First-principles data

* W7Ag in Cmmm, (010) surface, 11.1 Å film: HSE06 theoretical energy gap 0.00 eV
* Ta3Au in P4/mmm, (110) facet, 7.1 Å film: HSE06 theoretical energy gap 0.00 eV; vs experiment: bulk Ta3Au (A15, Pm-3n): band gap = 0 eV (a metal, no gap)
* WTe2, 2D slab: r2SCAN ionisation energy 4.85 eV
* ordered MoS0.5Se1.5 in Pmc21, 2D slab, 1 layer: TASK (remark: doubtful) ionisation energy 5.72 eV